a-Si3N4 slab terminated by NH2 (4.3 nm⁻²) and NH (4.3 nm⁻²), HfCl4 adsorbed on a full inhibitor layer of butyltrihydroxysilane (bound by Si(nBu)(OH)3 + NH2* → SiC4H11O3* + NH3; 3.4 per nm²), less one molecule per cell,, lateral cell area: 1.16 nm² / r2SCAN+rVV10 (remark: not checked against measurements; one patch of a glass that a learned potential made; the reference layer relaxed to a lower form; the slab has a lower form) / molecular adsorption energy (negative if bound) -1.75 eV
Si(111) capped by a monolayer of F, one on each topmost Si, etch step (*Si)SiF3 + *Si-F → *Si + *Si + SiF4(g) (SiF4 leaving, with a neighbour's F; once the site has reacted with 2 F2), lateral cell area of 1.15 nm² / HSE06-D3(BJ)//r2SCAN+rVV10 (remark: r2SCAN+rVV10 missed its lab check on barriers; an adsorbed atom starts beneath the surface) / activation energy barrier 1.03 eV / reverse reaction barrier with the products still adsorbed 1.51 eV
isolated system of one neutral silicon atom and one neutral hafnium atom, ΔE = E_pair − ΣE_atom, lowest electronic state identified / scalar-relativistic MP2 (remark: not checked against measurements; lacks spin-orbit coupling, which matters here) / interaction energy ΔE_int at 1.5 Å 11.73 eV / interaction energy ΔE_int at 1.8 Å 0.967 eV
clean (0001) surface of cobalt, surface Co atom (bonded to H and 9 Co; level with the adsorbate-free surface's top heavy atom; one of 4 alike) beside reacted H2S (split into S (on Co) and 2 × H (on Co)), at a coverage of 1.19/nm² / PBEsol ΔSCF on r2SCAN+rVV10 geometries (remark: other products may be lower; about the mean of a spin-split line) / Co 2p3/2 CLS relative to the substrate component -0.15 eV
reduced-density amorphous InGaZnO4 (ρ = 5.24 g cm⁻³), O atom (neighbours Zn at 1.85 Å (which has 3 O), Ga at 1.90 Å (5 O), Ga at 1.95 Å (4 O); 3.53 Å from the defect) at an O vacancy (charge 0; the missing O was bonded to 1 In, 1 Ga and 1 Zn; nearest metals Ga at 1.5 Å, In at 1.9 Å, Zn at 3.0 Å, Zn at 3.4 Å and Zn at 3.7 Å) / LAK ΔSCF on r2SCAN geometries (remark: not checked against measurements; a learned potential made the glass) / ΔBE(O 1s) relative to the O mean in the defect-free film 0.57 eV
monoclinic hafnium oxide, Te_O defect, O site, CN = 3 (Hf), d_avg = 2.08 Å, M = 1 μB (q = +1), 0 μB (q = 0) / HISS (remark: it has rearranged away from the named sites; one charge is never the lowest (negative U); the host also self-traps holes; such values missed their lab check) / vertical emission energy for radiative hole capture at charge state 0 2.13 eV / vertical optical transition energy for hole ionization at q = +1 4.38 eV
Mo (molybdenum) (space group Im-3m), P_i defect, energetically favored site, phosphorus surrounded by 6 Mo, supplied by PH3 decomposition giving off H2 / r2SCAN+rVV10 on rescaled r2SCAN geometries (remark: not checked against measurements) / dissolution energy neglecting zero-point vibrations 3.83 eV / zero-point-corrected dissolution energy (zero-point term from r²SCAN) 3.68 eV
gas-phase reaction Nb(CH3)3Cl2 → Nb(CH2)(CH3)Cl2 + CH4 / CCSD(T)//PBE0-D3(BJ) (remark: not checked against measurements) / ΔrH(298 K) 21.1 kJ mol⁻¹
the gas-phase dissociative ionization e⁻ + CuCp(py) → CuCp⁺ + pyridine + 2 e⁻, py: pyridine / PBE0-D3(BJ)//ωB97X-D3(BJ) (remark: not checked against measurements) / Eth (thermochemical, 0 K) 9.08 eV
the reaction cyclo[CCCHCHCH]* → CCHCHCHC* on Si-terminated ZrSi2(021) (axes c < a < b) / harmonic transition-state theory on RPBE//rev-vdW-DF2 (remark: the saddle has no imaginary mode on a rigid slab) / log10 of the forward rate constant in s⁻¹ at 200 °C 1.4 / log10 of the forward rate constant in s⁻¹ at 300 °C 3.4 / log10 of the forward rate constant in s⁻¹ at 400 °C 4.9 / log₁₀ of the backward rate constant kb (s⁻¹) at 300 °C 9.3
*SiH3F → *SiH2F + *H on t-MoSi2(112) (tetragonal phase, Si-terminated) / RPBE//rev-vdW-DF2 / activation energy from the adsorbed reactant 0.38 eV / energy of the activated complex relative to the reactant in the gas phase 0.47 eV
interstitial oxygen just below the silicon-terminated (011) surface of IrSi, axes b < a < c, the most weakly bound atom of an adsorbed layer of 5.1 O atoms/nm² (4 per cell), with the others left on the surface, most stable site up to 2.15 Å deep / BEEF-vdW on rescaled rev-vdW-DF2 geometries (remark: the same calculation in rev-vdW-DF2 missed its lab check on pure metals; the layer reconstructs the surface, and other reconstructions may be lower; a whole plane shifted sideways, so it may depend on the slab's size; metastable, as a structure with another adatom moved lies lower; reference state: metastable, as a structure with a displaced host atom lies lower) / energy referenced to oxygen adsorbed on the surface 1.10 eV
bare platinum(111), reaction [C4H9S]* + Hf(NMe2)4 → NMe2* + [C4H9S]Hf(NMe2)3 (Hf(NMe2)4 = tetrakis(dimethylamido)hafnium) at a full inhibitor layer of butanethiol (bound by BuSH → C4H9S* + ½ H2; 5.4 per nm²), lateral cell area: 1.67 nm² / r2SCAN+rVV10 (remark: not checked against measurements; a surface atom is drawn up, over an unknown barrier; an inhibitor lifts off the surface, over an unknown barrier; from a constrained structure, not a true saddle) / ΔETS (vs. separated reactants) 2.80 eV / Ea from the adsorbed state 3.42 eV
m-zirconia, Cu_i defect / DD-RSH-CAM (remark: a lower state may be missing; less sure for a partly filled d or f shell; this method missed its lab check) / triple donor level (+2/+3) above Ev 0.73 eV / triple donor level (+2/+3) below Ec 5.56 eV / double donor level (+1/+2) above Ev 3.89 eV / double donor level (+1/+2) below Ec 2.40 eV / transition level (−1/+1) above Ev 5.40 eV / transition level (−1/+1) below Ec 0.89 eV
free-standing (100) slab of polar orthorhombic (Pca21) Hf0.5Zr0.5O2 with 6 cation layers, polar along c, Hf and Zr ordered in alternate layers, after adsorption of 1 HCl on each face of the 26 Å² cell / r2SCAN+rVV10 (remark: not checked against measurements) / average metal–chlorine bond distance for Cl bonded to 2 cations at the positively poled surface 2.60 angstrom / average Bader charge of Cl_2c on the P+ surface -0.65 e / average metal–oxygen bond distance for O bonded to 2 cations at the positively poled surface 1.98 angstrom / average Bader charge of O_2c on the P+ surface -1.23 e / average metal–oxygen bond distance for O bonded to 3 cations at the positively poled surface 2.12 angstrom / average Bader charge of O_3c on the P+ surface -1.33 e
β-ZrF4(-111) slab, reaction Zr* + 4 F* + 3 Hhfac(g) → Zr vacancy + ZrF(hfac)3(g) + 3 HF(g) at a top Zr atom (originally bonded to 6 F), lateral cell area of 1.80 nm² / r2SCAN+rVV10 (remark: this method missed its lab check on which materials etch) / overall reaction energy, normalised to the number of atoms removed 2.23 eV